Simulation summary

crystal  symmetry  method  remark  energy measured from that of the Pmm2 ordering with an unlike-pair fraction of 0% [meV/atom]
ReWNb2S8  Amm2  r²SCAN  doubtful: it includes the strain energy of another functional's geometry  -63.49